Simulation summary

diamond (C), S at a substitutional site paired with Be at a substitutional site (S_C–Be_C), charge -1, spin 1/2, about Cs symmetry, nucleus: C with 3 C at 1.51 Å and 1 Be at 1.61 Å, 2.54 Å from the atom with the most spin by hybrid DFT (HSE06) -> smallest-magnitude principal component of the carbon-13 HFC tensor 23.7 MHz, A(¹³C) principal value (second largest in magnitude) 23.9 MHz, largest-magnitude principal component of the carbon-13 HFC tensor 29.0 MHz, core-polarization contribution to the ¹³C isotropic hyperfine coupling constant -1.08 MHz
polar orthorhombic HfO₂ (space group Pca2₁), O vacancy paired with C on the O site (V_O–C_O), charge +3, spin 1/2, on the O site with 3 Hf at a mean 2.10 Å and the O site with 4 Hf at a mean 2.18 Å, about C1 symmetry, nucleus: C with 1 O at 1.40 Å and 3 Hf at 2.20 to 2.50 Å, part of the defect and with the most spin by hybrid DFT (HSE06) (remark: the electron may be partly the host's own) -> smallest-magnitude principal component of the carbon-13 HFC tensor 1.66 MHz, A(¹³C) principal value (second largest in magnitude) -5.89 MHz, largest-magnitude principal component of the carbon-13 HFC tensor 183 MHz, core-polarization contribution to the ¹³C isotropic hyperfine coupling constant -71.8 MHz
4H-SiC (space group P6₃mc), F interstitial paired with Ga on the Si site (Fᵢ–Ga_Si), 4H polytype, charge -1, spin 1/2, on the hexagonal site of Si, about C1 symmetry, nucleus: C with 4 Si at 1.88 to 1.89 Å, 2.81 Å from the atom with the most spin by hybrid DFT (HSE06) (remark: this charge is never the stable one) -> smallest-magnitude principal component of the carbon-13 HFC tensor 16.5 MHz, A(¹³C) principal value (second largest in magnitude) 16.7 MHz, largest-magnitude principal component of the carbon-13 HFC tensor 33.4 MHz, core-polarization contribution to the ¹³C isotropic hyperfine coupling constant -5.67 MHz
Ge, C-vacancy complex (V_Ge–C_Ge), at the measured lattice, charge -2, spin 1, about Cs symmetry, nucleus: C with 3 Ge at 1.99 to 2.00 Å, part of the defect and with the most spin by hybrid DFT (HSE06) -> smallest-magnitude principal component of the carbon-13 HFC tensor 22.6 MHz, A(¹³C) principal value (second largest in magnitude) 23.1 MHz, largest-magnitude principal component of the carbon-13 HFC tensor 102 MHz, core-polarization contribution to the ¹³C isotropic hyperfine coupling constant -32.5 MHz